| Crystal | Symmetry | Case | Functional | Volume [Å³ per atom] |
|---|---|---|---|---|
| Au2AgSn | P4/mmm | - | PET-OMat-S (machine-learned potential) | 19.8 |
| ZnTeO4 | P2/c | - | DFT (PBEsol) | 11.2 |
| Ag$_{2}$CuSbTe$_{4}$ | I$\bar{4}$2m | - | PET-OMat-S (machine-learned potential) | 32.0 |
| Pb2CdSnSe4 | R3m | -1.6% uniaxial strain along [0001] | DFT (r2SCAN) | 27.1 |
| BaBiClO$_{2}$ | I4mm | - | WC | 20.9 |
| Rb2PdF3I | Amm2 | - | PET-MAD-S 1.6+D3(BJ) (machine-learned potential) | 22.8 |
| AlCu$_{2}$S$_{4}$Tl | I$\bar{4}$2m | - | hybrid DFT (HSE06) | 20.4 |
| Ge$_{5}$SiSn$_{2}$ | Cm | - | hybrid DFT (HSE06) | 25.3 |